Computed values

Ru(0001), with a full layer of H in fcc hollows, surface Ru atom (bonded to 2 H and 9 Ru, and to Sn of the adsorbate; 0.1 Å above the adsorbate-free surface's top heavy atom) beside reacted Sn(NMe2)4 (split into C6H18N3Sn (on Ru) and C2H7N (with H from the slab, with no bond to the surface)), coverage 0.99 per nm²
functional: RPBE ΔSCF on r2SCAN+rVV10 geometries
remark: its lab check passed, but had no case like this; other products may be lower
Ru 3d5/2 core-level binding energy relative to E_F (calibrated against one experimental peak): 279.80 eV
ΔE_B(Ru 3d5/2) relative to the substrate line: -0.20 eV